First-principles data

Within LDA, a Pd<sub>Rh</sub> center in AgRhF<sub>4</sub> (Cmmm) (25% Pd-doped) (remark: doubtful: the moment doesn't fit the electron count, so bands are partly filled on this k-mesh) is found to have a net spin moment of the cell of 0.836 μB and a largest spin moment on one atom of 0.554 μB.
A Ge<sub>P</sub> center (next to 4 N) in P<sub>4</sub>N<sub>6</sub>O (Pnnm) (sublattice concentration 1/16) was studied in r2SCAN, where its net spin moment of the cell equals 1 μB and its largest spin moment on one atom equals 0.162 μB.
Within optB88-vdW, a Bi<sub>Sn</sub> center in ordered Sn<sub>0.25</sub>Ge<sub>0.25</sub>Si<sub>0.5</sub>O<sub>2</sub> (P2) (sublattice concentration 1/4) is found to have a net spin moment of the cell of 0.999 μB and a largest spin moment on one atom of 0.242 μB.
A Mn<sub>Ru</sub> center in Mg<sub>2</sub>RuH<sub>4</sub> (Cmcm) (sublattice concentration 1/8) was studied in SCAN+rVV10, where its net spin moment of the cell equals 1 μB and its largest spin moment on one atom equals 0.959 μB.